First-principles data

amorphous SiO2 with 4.1 OH per nm², butanoic acid adsorbed, 1.45 nm² cell, gas at 10 Pa / transition-state theory on optB88-vdW//r²SCAN+rVV10 (remark: not checked against measurements; one patch of a glass that a learned potential made; the slab has a lower form) / base-10 logarithm of the equilibrium fractional coverage of the intact adsorbate at 250 °C, without reactions: -0.9
low-density a-InGaZnO$_4$ model with ρ = 5.53 g·cm⁻³, O atom (bonded to 2 In and 1 Ga; 3.79 Å from the defect) at an O vacancy holding one H (charge -1; as H on metal; the missing O was bonded to 4 In; nearest metals In at 1.9 Å, In at 2.0 Å, In at 2.5 Å, In at 2.7 Å and Ga at 3.6 Å) / DFT (r2SCAN) (remark: not checked against measurements; a learned potential made the glass; metals trap two of the electrons, and in HSE06 such forms are almost never as stable as charge +1; includes a lasting rearrangement of the glass; without the cell's charged background, about 0.2 eV higher per unit of positive charge; with the core hole its sign may differ) / initial-state chemical shift of the O 1s binding energy from its mean in the defect-free film: 0.22 eV / defect-induced initial-state shift in the O 1s binding energy of the same atom: 0.07 eV
4H-SiC [P6$_3$mc], vacancy-mediated Bi diffusion on the Si sublattice, path: the lowest for long-range travel within one plane, charge -2 / DFT (PBEsol) (remark: a rival form or path lies close; not checked against measurements) / activation volume for migration (positive when the barrier increases with pressure): 8.4 Å³
one Ru atom on free-standing monolayer 1T-PtS2 with two S vacancies, one in each face and as close as they can be / rev-vdW-DF2 on r²SCAN+rVV10 geometries (remark: not checked against measurements; the empty opening is metastable; a trap on the path costs more to leave; assumes that the spin changes freely; leaving the opening costs more) / activation energy for penetration of the sheet from the site where it lands: 0.84 eV
tetragonal rutile SnO$_2$, Zn substituting for Sn, lowest-energy configuration for each charge state / hybrid DFT (HSE06) (remark: not checked against measurements) / (1−/2−) defect level above the top of the valence band: 1.23 eV / pressure coefficient of the energy separation from the VBM up to the (-1/-2) level: -1 meV/GPa / pressure coefficient of E$_C$ − ε(-1/-2): 56 meV/GPa
polar orthorhombic ZrO$_2$ whose cation sites are 12.5% La and 6.25% Ti, with 3.12% of the O sites vacant to compensate, mechanically free, single Zr$_{26}$La$_4$Ti$_2$O$_{62}$ SQS, monodomain, long axis as 1, polarization as 3, sign of P taken from the fluorite reference / hybrid DFT (HSE06) (remark: not checked against measurements; the polar phase is strongly distorted) / e31 piezoelectric coefficient: 0.75 C m⁻² / e32 piezoelectric coefficient: -0.53 C m⁻² / e15 piezoelectric coefficient: 0.36 C m⁻² / e24 piezoelectric coefficient: 1.75 C m⁻²
tetragonal (P42/nmc) Hf0.5Zr0.5O2 with Y on 6.25% of the cation sites, Ge on 3.12% of the cation sites and compensating vacancies on 1.56% of the O sites, stress-free, one quasi-random Zr15Hf14Y2GeO63 cell / DFT (PBEsol) (remark: the same calculation in r2SCAN+rVV10 missed its lab check) / ⟨ε^S⟩, static relative permittivity: 37.3 / lowest principal static κ at fixed strain: 22.3 / middle eigenvalue of the static dielectric tensor at fixed strain: 42.1 / highest principal component of the static clamped-strain permittivity: 47.3
gas-phase dissociative electron attachment e⁻ + Zn(OEt)2 → Zn(OEt) + OEt⁻ / B2GP-PLYP-D3(BJ)//ωB97X-D3(BJ) (remark: not checked against measurements) / thermodynamic threshold energy at 0 K: 1.96 eV
hydroxylated m-HfO$_2$($\bar{1}$11) with terminal and bridging OH coverages of 2.3 and 2.3 nm⁻², C atom (in C9H17HfN2O3; bonded to H, 2 C and Hf; one of 5 alike) of the adsorbed product of the step O-Hf(C5H5)(NMe2)2* + O3 → O-Hf(C5H5)(NMe2)(NMeCH2-OOOH)* (earlier: HfCp(NMe2)3 binds at O-H and loses NMe2 as HNMe2), surface concentration Γ = 0.76 nm⁻² / r²SCAN on r²SCAN+rVV10 geometries (remark: the product may have lower forms) / Bader atomic charge q(C) in the electronic ground state: -0.20 e / Bader charge on core-ionised C, counting the hole's positive charge: -1.28 e / Bader electrons gained by the adsorbate upon core-hole creation (overestimates the charge transfer): 0.19 / spread of initial-state C 1s binding-energy shifts over like sites (maximum minus minimum): 0.15 eV
W_Ga with added H near the a-SiO$_2$/a-InGaZnO$_4$ interface, at a depth of 6.1 Å in amorphous InGaZnO$_4$ from interface 1 / hybrid DFT (HSE06) (remark: one site in one model; the passivant doesn't stay bonded at the defect; this method missed its lab check) / one third of the trace of the 183W hyperfine tensor A, atom with the most spin, charge state +3: -54.1 MHz
amorphous oxide with a metal composition of In:Ga:Zn = 2:3:1, O atom (bonded to 1 Ga and 2 Zn at 1.84 to 1.97 Å), no defects, quench #1 / DFT (r2SCAN) (remark: such values missed their lab check; a learned potential made the glass) / ¹⁷O quadrupolar coupling constant C_Q: 4.65 MHz / quadrupolar asymmetry parameter η$_Q$: 0.33
elementary step CH$_2$C(C)O* + O* → CHC(C)O* + OH* on Mo(111) / optB88-vdW//rev-vdW-DF2 (remark: not checked against measurements) / reaction energy at infinite separation of the adsorbed species: 0.60 eV